Simulation summary

When Sn₄SiGe₃N₈ in P1, No. 1 (in the unit cell of Zn₄SiGe₃N₈) is calculated with DFT (PBE), the orientationally averaged effective hole mass (harmonic average) is 0.413 m₀.

We ran r2SCAN meta-GGA on antifluorite K₂Se in Fm3̄m, No. 225 (remark: doubtful) and found that its orientationally averaged effective hole mass (harmonic average) is 3.151 m₀.

When BiCuPCl in P3m1, No. 156 is calculated with DFT-LDA, the orientationally averaged effective hole mass (harmonic average) is 0.508 m₀.

When bismuth chloride (BiCl) in C2/m, No. 12 is calculated with r²SCAN+D3(BJ), the orientationally averaged effective hole mass (harmonic average) is 0.321 m₀.

When gallium aluminum arsenide (Ga₂AlAs₃) in Imm2, No. 44 (-2% biaxial strain parallel to (001)) is calculated with GLLB-SC, the orientationally averaged effective hole mass (harmonic average) is 0.179 m₀.

When AsI₃ in R3̄, No. 148 (pressure: 4 GPa) is calculated with r²SCAN+D3(BJ) (remark: doubtful), the orientationally averaged effective hole mass (harmonic average) is 0.629 m₀.

When Pb₂Cs₂Cl₃Br₃ in Cm, No. 8 is calculated with DFT (PBEsol), the orientationally averaged effective hole mass (harmonic average) is 0.186 m₀.

When potassium lithium vanadium sulfide (K₂LiVS₄) in Fddd, No. 70 ((001) in-plane biaxial strain of +2%, no out-of-plane cell relaxation) is calculated with r²SCAN+rVV10, the orientationally averaged effective hole mass (harmonic average) is 1.809 m₀.